According to r2SCAN+rVV10 and r2SCAN, the silver gallium tin selenide AgGaSnSe4 (space group I-4, No. 82) has a strongest infrared line of 230 cm-1, a strongest infrared line's intensity of 514 km/mol, a total infrared intensity of 1095 km/mol and a highest polar longitudinal frequency of 264 cm-1.

According to r2SCAN+rVV10 and r2SCAN, TeSe4 (space group Cc, No. 9) has a strongest infrared line of 123 cm-1, a strongest infrared line's intensity of 366 km/mol, a total infrared intensity of 817 km/mol and a highest polar longitudinal frequency of 281 cm-1.

At the r2SCAN and HSE06 level, CuEuSeF (space group P4/nmm, No. 129) shows a strongest infrared line of 288 cm-1, a strongest infrared line's intensity of 326 km/mol, a total infrared intensity of 909 km/mol and a highest polar longitudinal frequency of 377 cm-1.

At the r2SCAN meta-GGA level, rock-salt GaN (space group Fm-3m) shows a strongest infrared line of 251 cm-1, a strongest infrared line's intensity of 3170 km/mol, a total infrared intensity of 3170 km/mol and a highest polar longitudinal frequency of 673 cm-1. As measured, GaN (P63mc) has a zone-centre LO phonon of 91.2 meV.

According to r2SCAN and HSE06, Ag2SiF8 (space group C2/m, No. 12) has a strongest infrared line of 624 cm-1, a strongest infrared line's intensity of 1190 km/mol, a total infrared intensity of 4027 km/mol and a highest polar longitudinal frequency of 828 cm-1.

According to r2SCAN meta-GGA, Ba2Mg7F18 (space group P-1) has a strongest infrared line of 431 cm-1, a strongest infrared line's intensity of 565 km/mol, a total infrared intensity of 6914 km/mol and a highest polar longitudinal frequency of 618 cm-1.

At the r2SCAN+U+rVV10 and HSE06 level, TiSbS3 (space group Pnma, No. 62) shows a strongest infrared line of 258 cm-1, a strongest infrared line's intensity of 419 km/mol, a total infrared intensity of 2361 km/mol and a highest polar longitudinal frequency of 387 cm-1.

At the r2SCAN meta-GGA level, Cu2ZnGeTeS3 (space group Cm) shows a strongest infrared line of 351 cm-1, a strongest infrared line's intensity of 288 km/mol, a total infrared intensity of 1697 km/mol and a highest polar longitudinal frequency of 364 cm-1.